Computed values

Crystal	Symmetry	System	Method	Result
GeNi2SiZr2	#99	-	DFT-PBEsol	lowest q = 0 optical phonon frequency ν_opt (minus sign if imaginary) 127.8 cm⁻¹; basal-plane resistivity due to electron-phonon scattering at room temperature 24.55 μΩ-cm; ρph(300 K) along c 46.96 μΩ-cm; total EPC strength λ 0.213; 300 K electron mean free path 7.479 nm
Co3Ni	#221	in the MoCo3 lattice	DFT-PBEsol	lowest q = 0 optical phonon frequency ν_opt (minus sign if imaginary) 149.0 cm⁻¹
BaCaZn2Si2	P-3m1	on the lattice of BaCaZn2Ge2	DFT-PBEsol	lowest q = 0 optical phonon frequency ν_opt (minus sign if imaginary) 83.22 cm⁻¹
HgMgTe2	#156	-	PET-MAD-S 1.6 (machine-learned potential)	lowest q = 0 optical phonon frequency ν_opt (minus sign if imaginary) 21.77 cm⁻¹